A 2D sheet of Ge₃SSeTe (#156) (1 layer thick) was studied in HSE03 (remark: doubtful), where its electron affinity equals 5.37 eV. Within DFT (PBEsol), the neutral V_Mo defect (site 2 of 2) in Mo₂Ta₂CN₃ (#156) (32-atom cell, chemical potentials of the pure elements) is found to have a formation enthalpy of 1.28 eV. Within DFT (PBEsol), the (11-20) surface of InAlSb2 (P3m1) (8.9 Å film) is found to have a specific surface energy of 0.45 J/m^2. Within SevenNet-0 (machine-learned potential), IrRhO₄ (#65) (remark: without LO-TO splitting) is found to have a highest optical phonon frequency at Γ of 675 cm⁻¹. The neutral V_Nb defect (site 1 of 2) in PtIrMo₄Nb₂ (#6) (32-atom cell, chemical potentials of the pure elements) was studied in SevenNet-l3i5 (machine-learned potential), where its formation enthalpy equals 2.76 eV. Within DFT (PBEsol), a Co₂YGe₂(100) slab (#139) (3.9 Å thick) is found to have a work function of 4.33 eV. Within DFT (PBE), BiRh₂Zr₂Sb (#160) is found to have a directionally averaged hole effective mass (harmonic mean) of 0.406 m_e, a Hill-averaged shear modulus GH of 57.25 GPa, an E_Hill of 149.7 GPa, a C11 of 207.1 GPa and a C12 of 91.96 GPa. a hexagonal Rb₃Sb(0001) slab (16.7 Å thick) was studied in PW91, where its theoretical band-gap energy equals 0.38 eV. In the lab, Rb3Sb (cubic) shows a band gap of 1.0 eV (p-type).